{"formula": "gaseous V(NtBu)(NEtMe)3", "xc": "PBE0-D3(BJ)", "closest V-N separation between the central atom and its ligands [angstrom]": 1.630, "maximum centre–ligand V–N bond distance [angstrom]": 1.874, "q(V) of the central atom, IAO [e]": 1.22, "net Bader charge on the V center [e]": 2.02}